DFT results

triclinic C12H8F12I2N2 in P-1 by r2SCAN → non-SOC r2SCAN band gap 4.47 eV
trigonal LiInUBr6 in P-31c by HSE06 → computed band gap E_g 2.15 eV
Be2MnBr6 in Ibam by r²SCAN+U+rVV10 shifted to the HSE06 gap → direct optical absorption onset E_onset at 1 μm⁻¹ 5.43 eV, computed absorption threshold measured from the band-gap energy 0.28 eV, direct optical absorption onset E_onset at 10 μm⁻¹ 5.68 eV, α at 589 nm (direct transitions only) 0.00 per μm, theoretical maximum power conversion efficiency of a 0.5 μm thick solar cell from direct absorption 0.0 %
monoclinic Y2CoSn2 in C2/m by r2SCAN → largest local spin moment inside an integration sphere 1.40 μB
tetragonal Nb2WZn in P4/mmm by r2SCAN (remark: metallic, and in good metals electrons carry most of the heat) → ratio of bulk modulus to shear modulus 2.27, P-wave velocity V_P 5.27 km s⁻¹, transverse sound velocity 2.78 km s⁻¹, mean acoustic wave velocity 3.11 km s⁻¹, characteristic Debye temperature Θ 364 K, lower limit of lattice thermal conductivity 0.93 W/m·K
orthorhombic Eu2ThH8 in Immm by r2SCAN → hole mass along the b-axis 11 mₑ, hole eff. mass (a direction) 12 mₑ, effective mass of holes in the c direction 35 mₑ
rhombohedral Sc8C4N in R-3m by r2SCAN (remark: metallic, and in good metals electrons carry most of the heat) → ratio of bulk modulus to shear modulus 1.52, P-wave velocity V_P 7.81 km s⁻¹, transverse sound velocity 4.62 km s⁻¹, mean acoustic wave velocity 5.12 km s⁻¹, characteristic Debye temperature Θ 607 K, lower limit of lattice thermal conductivity 1.5 W/m·K
monoclinic Y2AuGa2 in C2/m by r2SCAN → interband contribution to ε_2 at 0.5 eV 53, interband contribution to ε_2 at 0.75 eV 43, interband contribution to ε_2 at 1 eV 36, interband contribution to ε_2 at 1.25 eV 27, interband contribution to ε_2 at 1.5 eV 23, interband contribution to ε_2 at 2 eV 14
hexagonal Ca2PdZn2P3 in P63/mmc by r2SCAN → reflectance at a wavelength of 450 nm 35 %, reflectance at a wavelength of 550 nm 30 %, reflectance at a wavelength of 633 nm 33 %, reflectance at a wavelength of 650 nm 32 %
LaYAu4 in P4/mmm by r2SCAN → number of 5d electrons per gold atom in filled states 9.6, Au 5d-band center vs. E_F (occupied states) -4.77 eV
monoclinic La2NICl2 in C2/m by r²SCAN + SOC → r2SCAN E_g w/ SOC 2.30 eV
triclinic Cs2PaNp3O12 in P-1 by r²SCAN+U → main component V_zz of the EFG tensor at Cs 0.44 ×10²¹ V/m², quadrupole asymmetry parameter for cesium 0.92, magnitude of e²qQ/h at the Cs site 0.037 MHz, maximum cesium nuclear quadrupole resonance (NQR) frequency 0.007 MHz
LaAuZnAl2 in I-4m2 by r2SCAN → shear modulus of elasticity 40.5 GPa, elastic modulus 105 GPa, ν 0.30, density 7.35 g/cm³, bulk modulus 87.8 GPa, universal anisotropy 0.18
monoclinic ordered PdSn0.5Si0.5 in P21/m by r2SCAN → elastic constant C44 37.9 GPa, elastic constant C55 84.6 GPa, elastic constant C66 75.4 GPa, elastic constant C15 13.4 GPa, elastic constant C25 1.4 GPa, elastic constant C35 -18.6 GPa
rhombohedral Ga4Bi3As in R3m by r²SCAN+rVV10 → computed band gap E_g 0.00 eV
tetragonal La2Ir4AuGe3 in P-4m2 by r2SCAN (remark: metallic, and in good metals electrons carry most of the heat) → ratio of bulk modulus to shear modulus 3.81, P-wave velocity V_P 4.13 km s⁻¹, transverse sound velocity 1.82 km s⁻¹, mean acoustic wave velocity 2.05 km s⁻¹, characteristic Debye temperature Θ 229 K, lower limit of lattice thermal conductivity 0.60 W/m·K
triclinic BiNiNbO5 in P-1 by r²SCAN+U → splitting between the top valence band and the next same-spin band 0.07 eV
orthorhombic Y2VRu3 in Cmmm by r2SCAN → reflectance at a wavelength of 450 nm 55 %, reflectance at a wavelength of 550 nm 60 %, reflectance at a wavelength of 633 nm 63 %, reflectance at a wavelength of 650 nm 64 %
orthorhombic Hf3GeB in Cmcm by r2SCAN → nearest-neighbour Hf–B distance 2.32 Å, nearest-neighbour Hf–Ge distance 2.80 Å
orthorhombic Ba2InSi in Amm2 by r2SCAN → (ρλ)_max (worst transport axis) 142 ×10⁻¹⁶ Ω m²
tetragonal Ag2CuInS4 in I-4 by r2SCAN → K_0 68 GPa
orthorhombic CaHfNi2Al4 in Amm2 by r2SCAN → interband contribution to ε_2 at 3 eV 13, interband contribution to ε_2 at 5 eV 8.9
triclinic C10H9BrO2 in P-1 by r²SCAN+rVV10 → ΔE_hull 214 meV atom⁻¹, cohesive energy 4.97 eV atom⁻¹, density 1.83 g/cm³
tetragonal MgTiIrIn in P4mm by r2SCAN → elastic constant C11 226 GPa, elastic constant C12 49.5 GPa, elastic constant C13 68.4 GPa, elastic constant C33 102 GPa, elastic constant C44 60.7 GPa, elastic constant C66 75.5 GPa
tetragonal ordered AlAs0.5P0.5 in I-42d by r²SCAN shifted to the HSE06 gap → computed absorption threshold measured from the band-gap energy 1.42 eV, direct optical absorption onset E_onset at 10 μm⁻¹ 4.03 eV, α at 589 nm (direct transitions only) 0.00 per μm, theoretical maximum power conversion efficiency of a 0.5 μm thick solar cell from direct absorption 0.9 %
Ni4PdAlP in P4/mmm by r2SCAN → main component V_zz of the EFG tensor at Ni -0.23 ×10²¹ V/m², quadrupole asymmetry parameter for nickel 0.78, magnitude of e²qQ/h at the Ni site 0.909 MHz, maximum nickel nuclear quadrupole resonance (NQR) frequency 0.498 MHz, main component V_zz of the EFG tensor at Al 0.16 ×10²¹ V/m², quadrupole asymmetry parameter for aluminum 0.00
monoclinic BiH4Cl in P21/m by r²SCAN+rVV10 → conduction-band effective mass 0.17 mₑ
rhombohedral Ti2PTe in R3m by r2SCAN → optical dielectric constant (real part, 633 nm) 3.7, imaginary relative permittivity (2nk) at 633 nm 12
orthorhombic CuHfTiS4 in Imma by r2SCAN → number of 3d electrons per copper atom in filled states 9.7, Cu 3d-band center vs. E_F (occupied states) -2.56 eV, number of 5d electrons per hafnium atom in filled states 2.7, number of 3d electrons per titanium atom in filled states 2.7, Ti 3d-band center vs. E_F (occupied states) -3.05 eV, number of 3p electrons per sulfur atom in filled states 4.7
orthorhombic SrCu3 in Pmmn by r2SCAN → (ρλ)_max (worst transport axis) 34.8 ×10⁻¹⁶ Ω m²
Sc2Nb4In3C3 in C2/c by r2SCAN → mean net atomic charge of Sc from Bader analysis 1.57 e, mean net atomic charge of Nb from Bader analysis 1.24 e, mean net atomic charge of In from Bader analysis -0.73 e, mean net atomic charge of C from Bader analysis -1.97 e
Y2Rh5Zn2In in P4/mbm by r2SCAN → reflectance at a wavelength of 450 nm 46 %, reflectance at a wavelength of 550 nm 53 %, reflectance at a wavelength of 633 nm 59 %, reflectance at a wavelength of 650 nm 60 %